{"compound": "CoRu", "space_group": "Pmma", "system": "(111) surface", "method": "RPBE", "specific surface energy [J/m2]": 2.34}